DFT results

In2CuSn [C2/m, monoclinic], at p = 1 GPa by PBEsol => average volume per atom 21.4 Å3/atom